Calculated properties

Compound, Symmetry, System, Theory, Theoretical Eg (F-filled) [eV]
Ca3 Mg1 N1, #11, element: F, r2SCAN, 0.00